DFT results

a free-standing (100) slab of polar orthorhombic (Pca21) Hf0.5Zr0.5O2 with 6 cation layers (unpassivated surfaces, -1.5% equibiaxial strain, polar direction c, Hf and Zr ordered in alternate layers) was studied in r²SCAN+rVV10 (remark: not checked against measurements), where its layer-averaged cation Bader charge (cation layer 1, numbered from the positive face of the polarisation) equals 2.58 e, its layer-averaged cation Bader charge (cation layer 2, numbered from the positive face of the polarisation) equals 2.66 e, its layer-averaged cation Bader charge (cation layer 3, numbered from the positive face of the polarisation) equals 2.66 e, its layer-averaged cation Bader charge (cation layer 4, numbered from the positive face of the polarisation) equals 2.66 e, its layer-averaged cation Bader charge (cation layer 5, numbered from the positive face of the polarisation) equals 2.66 e and its layer-averaged cation Bader charge (cation layer 6, numbered from the positive face of the polarisation) equals 2.59 e.
Within r²SCAN+rVV10, a free-standing (101) film of 5 cation layers cut from tetragonal (P42/nmc) HfO2 (indexed on a 3.6 × 3.6 × 5.2 Å cell, with 2 × (O replaced by NH) on each face per 45 Å² cell) (remark: not checked against measurements; it may have no barrier to the lower form; only metastable) is found to have a layer-averaged cation Bader charge (cation layer 1 from the surface, mean of top and bottom) of 2.62 e, a layer-averaged cation Bader charge (cation layer 2 from the surface, mean of top and bottom) of 2.68 e and a layer-averaged cation Bader charge (cation layer 3 from the surface, mean of top and bottom) of 2.68 e.
Within r²SCAN+rVV10, a free-standing (010) slab of polar orthorhombic (Pca21) ZrO2 with 2 cation layers (polar axis [001], H2O-covered surfaces (2 H2O/27 Å² each)) (remark: not checked against measurements) is found to have a layer-averaged cation Bader charge (cation layer 1 from the surface, mean of top and bottom) of 2.69 e.